DFT results

dhcp Al (space group P63/mmc), (0001) surface, 11.6 Å film; rSCAN; workfunction: 4.20 eV [experiment: Al (Fm-3m): work function = 4.08 eV (approximate, electrode metal)]
NbVN2(110) surface (space group Cmc21), 7.9 Å film; DFT (PBEsol); workfunction: 2.95 eV
WC-type molybdenum phosphide(11-20) surface, 9.6 Å film; DFT (PBEsol); workfunction: 4.59 eV
gamma-TiAl (space group P4/mmm), (110) surface, 6.0 Å film; DFT (PBE); workfunction: 4.03 eV
hexagonal WSi2 (space group P6222), (0001) surface, 8.8 Å film; r2SCAN meta-GGA; workfunction: 4.19 eV [experiment: WSi2 (I4/mmm): work function = 4.62 eV]
ScVSiGe (space group Pmc21), (010) surface, 10.1 Å film; DFT (PBEsol); workfunction: 4.31 eV
molybdenum monoarsenide, (001)-cut slab, about 10 Å thick; DFT (PBE); workfunction: 3.54 eV
Heusler AlMn2V(110) surface (space group Fm-3m), 4.1 Å film; r2SCAN meta-GGA (remark: doubtful); workfunction: 4.55 eV